First-principles data

fluorinated (-111) face of monoclinic-phase HfO2 carrying 18.3 fluorine atoms per square nanometer, C atom (bonded to 3 H and N; C-N 1.45 Å; one of 9 alike) of intact adsorbed Ta(NMe2)5, θ = 0.76 nm⁻²
functional: r2SCAN on r2SCAN+rVV10 geometries
remark: the surface is metastable, as it has a lower form; a bond of the surface opens
net Bader charge of the carbon atom in the ground state: 0.33 e
Bader charge on C in the core-hole state, including the charge of the hole: -0.75 e
ΔN_Bader of the adsorbate (core-hole state minus ground state, overestimates charge transfer): 0.09
difference between the highest and lowest initial-state C 1s shifts of like atoms: 1.26 eV